formula; symmetry; functional; remark; energy of mixing from SnPtTe4 and SnPtS4 in the C2/m structure [meV/atom]
triclinic SnPtTeS3; P1; LDA; doubtful: it includes the strain energy of another functional's geometry; 12.88